First-principles data

Calculations on trimethoxy(propyl)silane adsorbed on bare Ru(0001) (1.01 nm² cell) with rev-vdW-DF2//r2SCAN+rVV10 (remark: this method missed its lab check on desorption) yield a molecular adsorption energy (negative if bound) of -1.43 eV.
Calculations on SiCl4 adsorbed on amorphous Al₂O₃ surface with an OH density of 7.2 nm⁻² (1.11 nm² cell) with r2SCAN+rVV10 (remark: not checked against measurements; includes a surface proton's move; one patch of a glass that a learned potential made; the slab has a lower form) yield a molecular adsorption energy (negative if bound) of -0.92 eV.
Calculations on bis(cyclopentadienyl)dimethylhafnium adsorbed on a full inhibitor layer of (dimethylamino)trimethylsilane (bound by SiMe3(NMe2) → SiC5H14N* + ½ H2; 2.0 per nm²), less one molecule per cell, on bare W(110) (1.48 nm² cell) with rev-vdW-DF2//r2SCAN+rVV10 (remark: not checked against measurements) yield a molecular adsorption energy (negative if bound) of -1.60 eV.
Calculations on bis(tert-butylimido)bis(dimethylamido)molybdenum adsorbed on a full inhibitor layer of butanethiol (bound by BuSH → C4H9S* + ½ H2; 5.9 per nm²) on pristine Mo(110) (1.54 nm² cell) with optB88-vdW//r2SCAN+rVV10 (remark: not checked against measurements) yield a molecular adsorption energy (negative if bound) of -0.91 eV.
Calculations on MoCl5 adsorbed on a full inhibitor layer of acetylacetone (enol) (bound by Hacac + OH* → C5H7O2* + H2O; 3.0 per nm²), less one molecule per cell, on hydroxylated ZrO₂(-111) in the monoclinic phase, with 4.5 bridging OH/nm² (1.33 nm² cell) with HSE06-D3(BJ)//r2SCAN+rVV10 (remark: not checked against measurements; the reference layer relaxed to a lower form) yield a molecular adsorption energy (negative if bound) of -0.85 eV.
Calculations on tricarbonyl(trimethylenemethane)ruthenium adsorbed on a full inhibitor layer of butanal (bound by butanal → C4H7O* + ½ H2; 5.6 per nm²), less one molecule per cell, on bare TiN(100) (1.78 nm² cell) with optB88-vdW//r2SCAN+rVV10 (remark: not checked against measurements) yield a molecular adsorption energy (negative if bound) of -0.64 eV.
Calculations on butanethiol adsorbed on monoclinic HfO₂(-111) chlorinated to 2.3 Cl/nm² at terminal sites and 6.9 Cl/nm² at bridging sites (1.31 nm² cell) with rev-vdW-DF2//r2SCAN+rVV10 (remark: not checked against measurements; includes the strain of a crowded layer) yield a molecular adsorption energy (negative if bound) of -0.48 eV.
Calculations on tricarbonyl(trimethylenemethane)ruthenium adsorbed on a full inhibitor layer of butyltrihydroxysilane (bound by Si(nBu)(OH)3 + NH2* → SiC4H11O3* + NH3; 3.4 per nm²) on amorphous Si₃N₄, surface groups: 4.3 NH₂/nm² + 4.3 NH/nm² (1.16 nm² cell) with rev-vdW-DF2//r2SCAN+rVV10 (remark: not checked against measurements; one patch of a glass that a learned potential made; the slab has a lower form) yield a molecular adsorption energy (negative if bound) of -0.47 eV.
Calculations on bis(ethylcyclopentadienyl)ruthenium adsorbed on a full inhibitor layer of 2,2,6,6-tetramethyl-3,5-heptanedione (enol) (bound by Hthd + OH* → C11H19O2* + H2O; 1.4 per nm²), less one molecule per cell, on amorphous SiO2 with 4.1 OH per nm² (1.45 nm² cell) with rev-vdW-DF2//r2SCAN+rVV10 (remark: not checked against measurements; one patch of a glass that a learned potential made; the slab has a lower form) yield a molecular adsorption energy (negative if bound) of -0.93 eV.
Calculations on Hf(NO3)4 adsorbed on bare C54-phase TiSi₂(001) (1.57 nm² cell) with r2SCAN+rVV10 (remark: not checked against measurements; a lower, reacted state exists; a structure isn't fully relaxed; includes a rearrangement of the surface; the slab has a lower form) yield a molecular adsorption energy (negative if bound) of -3.87 eV.
Calculations on (cyclopentadienyl)tris(dimethylamido)hafnium adsorbed on a full inhibitor layer of benzotriazole (bound by benzotriazole → C6H4N3* + ½ H2; 4.7 per nm²), less one molecule per cell, on pristine Cu(111) (1.48 nm² cell) with optB88-vdW//r2SCAN+rVV10 (remark: not checked against measurements) yield a molecular adsorption energy (negative if bound) of -1.05 eV.
With optB88-vdW//r2SCAN+rVV10, we obtain for tetrakis(dimethylamido)molybdenum adsorbed on Cu₂O(100) with bridging OH at an areal density of 5.6/nm², standing in for copper's native oxide (1.43 nm² cell) (remark: not checked against measurements) a molecular adsorption energy (negative if bound) of -1.16 eV.